Calculated properties

Calculations on MnPt5Zn2 (I4/mmm) with r²SCAN yield a Mn-3d N(EF) per eV per Mn atom of 0.18, a Pt-5d N(EF) per eV per Pt atom of 0.68 and a Zn-3d N(EF) per eV per Zn atom of 0.017.

Calculations on Sr₃Ir₄Si₄ (I-43m) with r²SCAN yield a Sr-4d N(EF) per eV per Sr atom of 0.38, an Ir-5d N(EF) per eV per Ir atom of 0.48 and a Si-3p N(EF) per eV per Si atom of 0.33.

With r²SCAN+rVV10, we obtain for Zn₂SnTe₄ (P-42m) a Zn-3d N(EF) per eV per Zn atom of 0.00, a Sn-5s N(EF) per eV per Sn atom of 0.001, a Sn-5p N(EF) per eV per Sn atom of 0.001, a Te-5s N(EF) per eV per Te atom of 0.00 and a Te-5p N(EF) per eV per Te atom of 0.008.

Calculations on MnAu4Sn (P4/mmm) with r²SCAN yield a Mn-3d N(EF) per eV per Mn atom of 0.22, an Au-5d N(EF) per eV per Au atom of 0.059, a Sn-5s N(EF) per eV per Sn atom of 0.12 and a Sn-5p N(EF) per eV per Sn atom of 0.35.

With r²SCAN, we obtain for Nb₆CP₂ (P2₁/c) a Nb-4d N(EF) per eV per Nb atom of 0.69, a C-2p N(EF) per eV per C atom of 0.10 and a P-3p N(EF) per eV per P atom of 0.064.

With r²SCAN, we obtain for Sc₂GeP (Cmcm) a Sc-3d N(EF) per eV per Sc atom of 0.46, a Ge-4s N(EF) per eV per Ge atom of 0.004, a Ge-4p N(EF) per eV per Ge atom of 0.24 and a P-3p N(EF) per eV per P atom of 0.046.

Calculations on Sr₂MgIn₇ (P-4m2) with r²SCAN yield a Sr-4d N(EF) per eV per Sr atom of 0.22, an In-5s N(EF) per eV per In atom of 0.054 and an In-5p N(EF) per eV per In atom of 0.22.

Calculations on Sc₇Pt₂S₂ (Imm2) with r²SCAN yield a Sc-3d N(EF) per eV per Sc atom of 0.94, a Pt-5d N(EF) per eV per Pt atom of 0.13 and a S-3p N(EF) per eV per S atom of 0.032.